PET-MAD-S 1.6 (machine-learned potential) run on Pd4CuAl3 [P4/mmm] finished: formation energy = -0.76 eV per atom
HSE06 run on M'-type gadolinium tantalate, +1% biaxial strain in the (001) plane finished: largest atomic spin magnetic moment = 6.939 μB, energy difference ΔE with respect to the unstrained lattice = 1.958 meV per atom, mean in-plane normal stress in the tension-positive convention = 2.465 GPa
HSE03 run on Mg2Sc2Cu [I4/mmm] finished: theoretical bandgap energy = 0.00 eV
HSE06 run on Ca2Au2PSb [P3m1], at 1 GPa finished: electronic DOS in a window of about ±0.2 eV centered on the Fermi energy = 0.052 states/eV per atom